First-principles data

compound & symmetry & case & method & remark & result \\
\hline
zinc-blende GaP & F-43m & Pb on Ga's site & HSE06 hybrid DFT & - & distance from the Pb atom to its nearest neighbour, P (charge +1) 2.54 Å; displacement of the Pb atom from the lattice site (charge +1) 0.06 Å; distance from the Pb atom to its nearest neighbour, P (charge 0) 2.60 Å; displacement of the Pb atom from the lattice site (charge 0) 0.05 Å; distance from the Pb atom to its nearest neighbour, P (charge -1) 2.66 Å; displacement of the Pb atom from the lattice site (charge -1) 0.59 Å \\
cubic GaAl$_3$P$_4$ & P-43m & lead substituting for gallium, chemically ordered alloy & r2SCAN meta-GGA & this charge state isn't settled & distance from the Pb atom to its nearest neighbour, P (charge 0) 2.66 Å; displacement of the Pb atom from the lattice site (charge 0) 0.02 Å; distance from the Pb atom to its nearest neighbour, P (charge -1) 2.74 Å; displacement of the Pb atom from the lattice site (charge -1) 0.03 Å \\